DFT results

monoclinic Na3MnCr2O6 (C2/m, #12) by r2SCAN+U -> number of 3d electrons per manganese atom in filled states 4.9, centroid of the occupied Mn 3d PDOS (E_VBM = 0) -3.91 eV, number of 3d electrons per chromium atom in filled states 4.1, centroid of the occupied Cr 3d PDOS (E_VBM = 0) -2.49 eV, number of 2p electrons per oxygen atom in filled states 5.1, centroid of the occupied O 2p PDOS (E_VBM = 0) -3.62 eV
triclinic C9H11Cu2N15 (P-1, #2) by r2SCAN+rVV10 -> number of 3d electrons per copper atom in filled states 9.3, centroid of the occupied Cu 3d PDOS (E_VBM = 0) -2.31 eV, number of 2p electrons per carbon atom in filled states 2.7, centroid of the occupied C 2p PDOS (E_VBM = 0) -5.35 eV, number of 2p electrons per nitrogen atom in filled states 3.4, centroid of the occupied N 2p PDOS (E_VBM = 0) -5.13 eV
orthorhombic YPdGe3 (Cmmm, #65) by r²SCAN -> number of 4d electrons per yttrium atom in filled states 2.1, occupied Y 4d band center relative to the Fermi level -2.62 eV, number of 4d electrons per palladium atom in filled states 9.2, occupied Pd 4d band center relative to the Fermi level -4.41 eV, number of 4s electrons per germanium atom in filled states 1.4, occupied Ge 4s band center relative to the Fermi level -9.09 eV
monoclinic SrGaWO5 (C2/c, #15) by r2SCAN+U -> number of 4s electrons per gallium atom in filled states 0.5, centroid of the occupied Ga 4s PDOS (E_VBM = 0) -7.91 eV, number of 4p electrons per gallium atom in filled states 0.8, centroid of the occupied Ga 4p PDOS (E_VBM = 0) -5.68 eV, number of 5d electrons per tungsten atom in filled states 3.2, centroid of the occupied W 5d PDOS (E_VBM = 0) -5.31 eV
rhombohedral CaNiCuZn (R3m, #160) by r²SCAN -> number of 3d electrons per nickel atom in filled states 9.1, occupied Ni 3d band center relative to the Fermi level -1.52 eV, number of 3d electrons per copper atom in filled states 9.8, occupied Cu 3d band center relative to the Fermi level -3.25 eV, number of 3d electrons per zinc atom in filled states 10, occupied Zn 3d band center relative to the Fermi level -7.33 eV
Rb2Ni2PuS4 (C2/m) by r²SCAN -> number of 4p electrons per rubidium atom in filled states 6.0, occupied Rb 4p band center relative to the Fermi level -12.01 eV, number of 3d electrons per nickel atom in filled states 8.7, occupied Ni 3d band center relative to the Fermi level -2.25 eV, number of 6d electrons per plutonium atom in filled states 2.3, number of 5f electrons per plutonium atom in filled states 5.3
tetragonal SmBi2O4Br (P4/mmm, #123) by r²SCAN -> number of 5d electrons per samarium atom in filled states 1.1, centroid of the occupied Sm 5d PDOS (E_VBM = 0) -2.88 eV, number of 6s electrons per bismuth atom in filled states 1.7, centroid of the occupied Bi 6s PDOS (E_VBM = 0) -8.35 eV, number of 6p electrons per bismuth atom in filled states 1.4, centroid of the occupied Bi 6p PDOS (E_VBM = 0) -3.39 eV
tetragonal Mo4Rh5Zn (P4/mmm, #123) by r²SCAN -> number of 4d electrons per molybdenum atom in filled states 5.1, occupied Mo 4d band center relative to the Fermi level -2.80 eV, number of 4d electrons per rhodium atom in filled states 8.2, occupied Rh 4d band center relative to the Fermi level -3.04 eV, number of 3d electrons per zinc atom in filled states 10, occupied Zn 3d band center relative to the Fermi level -7.14 eV
tetragonal Nb2RhCu (P4/mmm, #123) by r²SCAN -> number of 4d electrons per niobium atom in filled states 4.3, occupied Nb 4d band center relative to the Fermi level -2.37 eV, number of 4d electrons per rhodium atom in filled states 8.3, occupied Rh 4d band center relative to the Fermi level -3.07 eV, number of 3d electrons per copper atom in filled states 9.6, occupied Cu 3d band center relative to the Fermi level -3.38 eV
tetragonal YPd2In7 (I4/mmm, #139) by r²SCAN -> number of 5p electrons per indium atom in filled states 1.9, occupied In 5p band center relative to the Fermi level -3.23 eV
tetragonal TiCoIrGe (I-4m2, #119) by r²SCAN -> number of 3d electrons per titanium atom in filled states 2.9, occupied Ti 3d band center relative to the Fermi level -3.04 eV, number of 3d electrons per cobalt atom in filled states 8.0, occupied Co 3d band center relative to the Fermi level -1.91 eV, number of 5d electrons per iridium atom in filled states 8.0, occupied Ir 5d band center relative to the Fermi level -3.88 eV
orthorhombic Mg2Pd2Al (Immm, #71) by r²SCAN -> number of 4d electrons per palladium atom in filled states 9.5, occupied Pd 4d band center relative to the Fermi level -3.68 eV, number of 3p electrons per aluminum atom in filled states 2.6, occupied Al 3p band center relative to the Fermi level -3.30 eV